First-principles data

At the SevenNet-l3i5 (machine-learned potential) level, Sn7C (space group Pmm2) shows a lowest optical phonon frequency at Γ (imaginary shown as negative) of 29.60 cm-1. According to r2SCAN, lanthanum oxybromide (space group P4/nmm) has a lowest optical phonon frequency at Γ (imaginary shown as negative) of 90.14 cm-1. According to r2SCAN, TaPt2 (space group Immm) (under +2.4% shear between [100] and [010]) has a lowest optical phonon frequency at Γ (imaginary shown as negative) of 104.9 cm-1. According to PET-OMat-S (machine-learned potential), Ga2GeTe (space group I-42d) (+1% biaxial strain in the (001) plane) has a lowest optical phonon frequency at Γ (imaginary shown as negative) of 53.49 cm-1. According to MACE-MPA-0+D3(BJ) (machine-learned potential), Tl2BaCd2O4 (space group C2/m) has a lowest optical phonon frequency at Γ (imaginary shown as negative) of 31.23 cm-1. At the SevenNet-0 (machine-learned potential) level, PdAuNiSn2 (space group P3m1) shows a lowest optical phonon frequency at Γ (imaginary shown as negative) of 33.83 cm-1. At the HSE06 level, chalcopyrite silver aluminum telluride shows a lowest optical phonon frequency at Γ (imaginary shown as negative) of 33.90 cm-1. At the PBEsol level, Ta2W2Cu (space group I4/mmm) shows a lowest optical phonon frequency at Γ (imaginary shown as negative) of 100.9 cm-1, a phonon-limited in-plane resistivity ρ_ab at 300 K of 25.18 μΩ-cm, a phonon-limited resistivity along the c axis at 300 K of 39.86 μΩ-cm, an electron-phonon coupling constant λ of 0.507 and a mean free path l_e of conduction electrons at 300 K of 5.791 nm.